DFT results

Crystal & Case & Functional & Remark & Result \\
\hline
H-passivated Si$_{0.5}$Ge$_{0.5}$(100)-2×1 surface with one H atom per dimer atom & band of the bend of GeH bonded to two Ge and Si (2 modes per cell) at the reacting site before the step Si-H* + Hf(NMe2)4 → Si-Hf(NMe2)3* + HNMe2, cell area 1.2 nm² & r2SCAN+rVV10 & one random arrangement of the alloy & harmonic wavenumber of the band's lowest mode 556 cm-1; harmonic wavenumber of the band's highest mode 561 cm-1 \\
amorphous ternary oxide containing gallium and zinc in a mole ratio of 5 to 1 & O atom (neighbours Ga at 1.86 Å (which has 4 O), Ga at 1.98 Å (5 O), Ga at 2.04 Å (5 O), Ga at 2.28 Å (4 O); 4.73 Å from the defect) at an O vacancy (charge +1; the missing O was bonded to 2 Ga and 1 Zn; nearest metals Ga at 1.7 Å, Ga at 2.5 Å, Zn at 2.8 Å, Ga at 3.4 Å and Ga at 3.6 Å) & HSE06 on r2SCAN geometries & not checked against measurements; a learned potential made the glass; it may ionize in a larger cell; this form is never the stable one in HSE06 & isotropic ¹⁷O hyperfine coupling -93.0 MHz; principal ¹⁷O hyperfine value (smallest in size) -85.0 MHz; principal ¹⁷O hyperfine value (middle in size) -85.0 MHz; principal ¹⁷O hyperfine value (largest in size) -110 MHz \\
gas-phase ion-pair formation e⁻ + RuCp(dmpd) → Ru(dmpd)⁺ + Cp⁻ + e⁻ & dmpd: 2,4-dimethylpentadienyl & ωB97M-V//ωB97X-D3(BJ) & not checked against measurements & thermochemical threshold energy at 0 K 9.16 eV \\
polar orthorhombic (Pca21) HfO2 with Ce on 12.5% of the cation sites, with the dopants filling adjacent cation planes in turn, normal to the polar phase's c axis & stress-free, Hf28Ce4O64 cell, lowest unconstrained path found for polarization reversal in 32 formula units & HSE06 on r2SCAN+rVV10 geometries & not checked against measurements & switching barrier 46.4 meV per formula unit \\
amorphous ternary oxide containing indium and gallium in a mole ratio of 1 to 5 & In atom (neighbours O at 2.08, 2.12, 2.14, 2.23 and 2.25 Å; nearest metal Ga at 3.09 Å; 5.1 Å from the defect) at an O vacancy (charge +1; the missing O was bonded to 3 Ga; nearest metals Ga at 1.8 Å, Ga at 2.2 Å, Ga at 2.2 Å, Ga at 2.7 Å and Ga at 3.4 Å) & DFT (r2SCAN) & not checked against measurements; a learned potential made the glass; this method's Ga and In couplings were 30 to 70% too small in two measured radicals; the isotropic part lacks core polarization; this form is never the stable one in HSE06 & isotropic ¹¹⁵In hyperfine coupling 86.9 MHz; principal ¹¹⁵In hyperfine value (smallest in size) 85.5 MHz; principal ¹¹⁵In hyperfine value (middle in size) 85.8 MHz; principal ¹¹⁵In hyperfine value (largest in size) 89.4 MHz \\
symmetric [1-100] tilt GB on the (11-22) plane in hcp Os & - & DFT (r2SCAN) & - & radius of the largest interstitial hole, to the nearest nucleus 2.06 Å \\
a-In–Ga–Zn–O with cation ratio In:Ga:Zn = 10:1:1 & In atom (bonded to 6 O at 2.03 to 2.64 Å), sample 3, generated by quenching, no defect introduced & HSE06 on r2SCAN geometries & such values missed their lab check, which had only other elements; a learned potential made the glass & quadrupole coupling C_Q of ¹¹⁵In -288 MHz \\
(0001) surface of LaF$_3$ & ligand transfer F* + SiCl4 → Cl* + SiFCl3, which hands Cl to a top La atom (originally bonded to 9 F), 1.33 nm² surface cell & transition-state theory on RPBE//r2SCAN+rVV10 & r2SCAN+rVV10 missed its lab check on barriers; other bonds change too; this method's largest rise lies between other states & log10 of the rate of crossing the barrier in s⁻¹ (from the gas at 1 Torr, per free site, 150 °C) -11.5; log10 of the rate of crossing the barrier in s⁻¹ (from the gas at 1 Torr, per free site, 250 °C) -9.1; log10 of the rate of crossing the barrier in s⁻¹ (from the gas at 1 Torr, per free site, 350 °C) -7.4 \\